Calculations on SiGeN2O in P1 (+1.5% biaxial strain in the (001) plane) with HSE06 yield a lowest optical phonon at the zone centre (negative if imaginary) of 151.9 cm⁻¹.
Calculations on CdSe in R3m, rhombohedral with HSE06 yield a calculated smallest direct gap of 1.509 eV. In the lab, CdSe (hexagonal, P63mc) shows a band gap of 1.74 eV.
With r²SCAN+rVV10, we obtain for Cr4Ga in I4/m, tetragonal (remark: doubtful: it includes the strain energy of another functional's geometry) a formation energy of 0.18 eV per atom.
With PBEsol, we obtain for Cu2CaSiSe4 in I-42m a lowest optical phonon at the zone centre (negative if imaginary) of 24.14 cm⁻¹.
Calculations on P2ScZr in P4/mmm, tetragonal with LDA yield a volume of 17.6 Å³ per atom.
Calculations on N3Nb2V in Cm, monoclinic with BEEF-vdW yield a formation energy of -1.06 eV per atom.
Calculations on CuScY in I4mm, tetragonal with r2SCAN yield a resistivity times mean free path, ρλ (in the basal plane) of 16.56 10⁻¹⁶ Ω m² and a resistivity times mean free path, ρλ (along c) of 21.32 10⁻¹⁶ Ω m².
Calculations on SrMgZn2Al2 in P-3m1 with GAM (remark: doubtful: it relaxed to a cell whose proportions differ from the given one's by over 8%) yield a density of states within about 0.2 eV of the Fermi level of 0.390 states/eV per atom.
With PBEsol, we obtain for CdZn3SeTe3 in R3m (remark: doubtful) a static dielectric constant of 11.7.
With PBEsol, we obtain for AsFe2PSr in I4mm, tetragonal a volume of 16.5 Å³ per atom.
Calculations on CoFeGe4Mn2Y2 in C222, orthorhombic with HISS yield a density of states within about 0.2 eV of the Fermi level of 0.242 states/eV per atom, a spin polarisation near the Fermi level of -32.42 % and a largest spin moment on one atom of 4.178 μB.
With r2SCAN, we obtain for CuIn3P2Te2 in P-4m2, tetragonal (remark: without LO-TO splitting) a highest zone-center phonon of 310 cm⁻¹.